First-principles data

## Nb4CP2 [P-62m]
r²SCAN results
R at λ = 450 nm: 51 %
R at λ = 550 nm: 54 %
R at λ = 633 nm: 55 %
R at λ = 650 nm: 55 %